First-principles data

ωB97M-V/SMD//B3LYP-D4 predicts that the second transition state in the aqueous cleavage of the Ge-O bond of GeF3-OGe(OH)3 (a cluster model of GeO2) by HF with H3O⁺ (3 further explicit waters, etchant at 1 mol/L, its parts already together, associative path; at this point: Ge-F forms and H transfer) has a Ge–O(leaving group) Wiberg bond index of 0.73, an IAO charge on the central Ge atom of 1.89 e, a leaving O atom charge (IAO) of -0.92 e and a Wiberg bond order of the Ge–F bond being formed of 0.05.
ωB97M-V/SMD//B3LYP-D4 predicts that the fourth transition state in the aqueous cleavage of the Ge-O bond of GeF3-OSiH3 (a cluster model of SiGe's oxide) by OH⁻ (3 further explicit waters, etchant at 1 mol/L, associative path; at this point: Ge-O breaks) has a Ge–O(leaving group) Wiberg bond index of 0.06, an IAO charge on the central Ge atom of 1.83 e and a leaving O atom charge (IAO) of -0.92 e.
ωB97M-V/SMD//B3LYP-D4 predicts that the third transition state in the aqueous cleavage of the Ge-O bond of Ge(OH)2F-OGe(OH)3 (a cluster model of GeO2) by H2O2 (keeping its O-O bond) (3 further explicit waters, etchant at 1 mol/L, associative path; at this point: Ge-O breaks) has a Ge–O(leaving group) Wiberg bond index of 0.18, an IAO charge on the central Ge atom of 1.80 e and a leaving O atom charge (IAO) of -0.83 e.
ωB97M-V/SMD//B3LYP-D4 gives the second intermediate in the aqueous cleavage of the Ge-O bond of Ge(OH)2F-OSiH3 (a cluster model of SiGe's oxide) by F⁻ (3 further explicit waters, etchant at 1 mol/L, associative path; at this point: adduct) a Ge–O(leaving group) Wiberg bond index of 0.60, an IAO charge on the central Ge atom of 1.75 e and a leaving O atom charge (IAO) of -1.01 e.
ωB97M-V/SMD//B3LYP-D4 predicts that the third transition state in the aqueous cleavage of the Ge-O bond of Ge(OH)3-OSi(OH)3 (a cluster model of SiGe's oxide) by H2O2 (keeping its O-O bond) (3 further explicit waters, etchant at 1 mol/L, associative path; at this point: Ge-O breaks) has a Ge–O(leaving group) Wiberg bond index of 0.21, an IAO charge on the central Ge atom of 1.75 e and a leaving O atom charge (IAO) of -0.87 e.
ωB97M-V/SMD//B3LYP-D4 gives the fifth intermediate in the aqueous cleavage of the Ge-O bond of GeCl3-OGeH3 (a cluster model of GeO2) by H2O2 (keeping its O-O bond) (3 further explicit waters, etchant at 1 mol/L, associative path; at this point: adduct) a Ge–O(leaving group) Wiberg bond index of 0.38, an IAO charge on the central Ge atom of 1.28 e and a leaving O atom charge (IAO) of -0.75 e.
ωB97M-V/SMD//B3LYP-D4 predicts that the first transition state in the aqueous cleavage of the Ge-O bond of Ge(OH)2F-OSiH3 (a cluster model of SiGe's oxide) by F⁻ (3 further explicit waters, etchant at 1 mol/L, associative path; at this point: Ge-F forms) has a Ge–O(leaving group) Wiberg bond index of 0.75, an IAO charge on the central Ge atom of 1.82 e, a leaving O atom charge (IAO) of -0.97 e and a Wiberg bond order of the Ge–F bond being formed of 0.07.
ωB97M-V/SMD//B3LYP-D4 predicts that the first transition state in the aqueous cleavage of the Ge-O bond of Ge(OGeH3)(OH)2-OGeH3 (a cluster model of GeO2) by HCl (3 further explicit waters, etchant at 1 mol/L, its parts already together, associative path; at this point: Ge-Cl forms and H transfer) has a Ge–O(leaving group) Wiberg bond index of 0.56, an IAO charge on the central Ge atom of 1.62 e, a leaving O atom charge (IAO) of -0.85 e and a Wiberg bond order of the Ge–Cl bond being formed of 0.47.
ωB97M-V/SMD//B3LYP-D4 predicts that the third intermediate in the aqueous cleavage of the Ge-O bond of GeF3-OGe(OH)3 (a cluster model of GeO2) by H2O2 (keeping its O-O bond) (3 further explicit waters, etchant at 1 mol/L, associative path; at this point: adduct) has a Ge–O(leaving group) Wiberg bond index of 0.63, an IAO charge on the central Ge atom of 1.80 e and a leaving O atom charge (IAO) of -0.95 e.
ωB97M-V/SMD//B3LYP-D4 gives the third transition state (TS3) in the mechanism by which HF breaks the Ge–O bond of Ge(OH)F2-OGe(OH)3 (a cluster representing GeO2) in water (3 further explicit waters, etchant at 1 mol/L, associative path; at this point: H transfer) a Ge–O(leaving group) Wiberg bond index of 0.46, an IAO charge on the central Ge atom of 1.82 e and a leaving O atom charge (IAO) of -0.83 e.
ωB97M-V/SMD//B3LYP-D4 gives the first transition state in the aqueous cleavage of the Ge-O bond of GeH3-OH by HF (3 further explicit waters, etchant at 1 mol/L, associative path; at this point: Ge-F forms and 2 H transfers) a Ge–O(leaving group) Wiberg bond index of 0.55, an IAO charge on the central Ge atom of 0.81 e, a leaving O atom charge (IAO) of -0.90 e and a Wiberg bond order of the Ge–F bond being formed of 0.24.
ωB97M-V/SMD//B3LYP-D4 predicts that the first transition state in the aqueous cleavage of the Ge-O bond of Ge(OH)3-OH by H2O2 (keeping its O-O bond) (3 further explicit waters, etchant at 1 mol/L, associative path; at this point: Ge-O forms and 2 H transfers) has a Ge–O(leaving group) Wiberg bond index of 0.61, an IAO charge on the central Ge atom of 1.72 e, a leaving O atom charge (IAO) of -0.89 e and a Wiberg bond order of the Ge–O bond being formed of 0.46.
ωB97M-V/SMD//B3LYP-D4 predicts that the fifth transition state in the aqueous cleavage of the Ge-O bond of GeF3-OSiH3 (a cluster model of SiGe's oxide) by HCl (3 further explicit waters, etchant at 1 mol/L, its parts already together, associative path; at this point: Ge-O breaks) has a Ge–O(leaving group) Wiberg bond index of 0.05, an IAO charge on the central Ge atom of 1.70 e and a leaving O atom charge (IAO) of -0.86 e.